Simulation summary

Compound  Space group  Case  Functional  Remark  Result
zinc oxide  -  H–Li complex (H$_{i}$–Li$_{Zn}$), charge 0, atom: Li with 4 O at 1.87 to 2.28 Å and 3 Zn at 2.61 Å, part of the defect  DFT (r2SCAN)  -  ground-state partial charge on lithium from Bader analysis 0.84 e
single interstitial Li atom in a-Al$_3$O$_3$N  -  charge q = +1, average of all cells  DFT (r2SCAN)  a learned potential made the glass  Bader net charge q$_B$ of Li at the top of the migration barrier 0.87 e; total magnetisation at the diffusion saddle point 0 μB; closest-atom distance from Li in the transition-state configuration for migration 1.79 Å; saddle-point strain energy of the amorphous network during migration 1.64 eV
tungsten  Im$\bar{3}$m  Li substituting for W at the unstable stacking fault for 1/2[11$\bar{1}$] slip on (112)  DFT (r2SCAN)  -  Q$_{Bader}$(Li), site nearest the fault plane 0.82 e; d$_{NN}$(Li), site closest to fault plane 2.659 Å; Q$_{Bader}$(Li), far from the fault 0.83 e; Li nearest-neighbour distance far from the fault plane 2.748 Å; relaxation volume at a bulk-like site far from the fault plane -2.9 Å³
single interstitial Li atom in a-LaAlO$_3$  -  charge q = +1, average of all cells  DFT (r2SCAN)  a learned potential made the glass  Bader charge of Li at the start of migration 0.89 e; initial-state total magnetic moment for migration 0 μB; minimum Li–neighbour separation at the beginning of the migration path 1.84 Å; E$_{strain}$(IS) of the amorphous host, migration 1.14 eV